- tetragonal Hf3ZrZn2 (No. 123): r2SCAN N(E_F) with SOC 0.70 per eV per atom, atomisation energy per atom including spin-orbit effects 4.58 eV/atom
- hexagonal Ba5In2Al2IrO13Cl (No. 194): r2SCAN ΔE_hull 0.0 meV per atom, cohesive energy E_c 5.41 eV/atom, density 6.19 g/cm³, formation energy per atom including spin-orbit coupling -2.594 eV/atom
- RbAgNpS3 (Cmcm): r2SCAN+rVV10 valence band effective density of states N_v at 300 K 2.8e+20 cm⁻³, energy separation to the next valence band of the same spin 0.00 eV, energy separation between the spin-up and spin-down valence-band maxima 0.41 eV
- monoclinic La2CdO4 (No. 12): r2SCAN number of 5d electrons per lanthanum atom in filled states 1.2, DOS-weighted average of E − E_VBM over occupied La 5d states -1.90 eV, number of 4f electrons per lanthanum atom in filled states 0.2, DOS-weighted average of E − E_VBM over occupied La 4f states -0.99 eV, number of 4d electrons per cadmium atom in filled states 9.9, DOS-weighted average of E − E_VBM over occupied Cd 4d states -6.90 eV
- orthorhombic RuZn2Al (No. 71): r2SCAN unscreened Drude plasma energy 4.21 eV, lowest unscreened intraband plasma energy over electric-field directions 2.93 eV, energy of the lowest plasmon mode 17.49 eV, onset of interband transitions 0.47 eV, solar absorptance at zero transmittance 53 %, visible light transmittance of a 10 nm film 27 %
- monoclinic Na2FeAtO6 (No. 14): HSE06 computed direct band gap 1.34 eV, computed band gap including spin-orbit coupling 1.36 eV
- Mg4ZnIn3 (P4/mmm): r2SCAN ε_2^inter(0.5 eV) 56, ε_2^inter(0.75 eV) 15, ε_2^inter(1 eV) 12, ε_2^inter(1.25 eV) 40, ε_2^inter(1.5 eV) 20, ε_2^inter(2 eV) 27
- Rb2SrCuCl5 (Cmc21): HSE06 computed energy gap 3.98 eV
- palladium (Pd): r2SCAN absorption cross section per particle volume (C_abs/V) for a small sphere immersed in water, 400 to 700 nm 15 μm²/μm³, absorption cross section per particle volume (C_abs/V) for a small sphere immersed in water, 700 to 1350 nm 2.8 μm²/μm³
- hcp yttrium: r2SCAN ε_2^inter(3 eV) 11, ε_2^inter(5 eV) 4.1
- Ti3NbRu4 (Pmmm): r2SCAN K_0 236 GPa
- orthorhombic Rb2LiAlAs2 (No. 72): r2SCAN+rVV10 ΔE_hull 0.0 meV per atom, cohesive energy E_c 2.97 eV/atom, density 3.73 g/cm³
- orthorhombic Fe3Ir5 (No. 65): r2SCAN V/N 13.6 Å3/atom
- CsRb2UF6 (R3): r2SCAN+U saturation magnetic polarisation J_s 0.14 T
- monoclinic LiBiSn2Se4 (No. 10): r2SCAN+rVV10 Drude plasma frequency 0.67 eV, root-mean-square Fermi velocity 3.79 ×10⁵ m/s, ρ_0 × λ 514 ×10⁻¹⁶ Ω m², minimum plasma frequency 0.54 eV, maximum plasma frequency 0.77 eV, resistivity–mean free path product along the best axis 434 ×10⁻¹⁶ Ω m²
- orthorhombic Y2AgSn3 (No. 69): r2SCAN real part of the dielectric function at 633 nm -6.5, imaginary part of the relative permittivity at 633 nm 24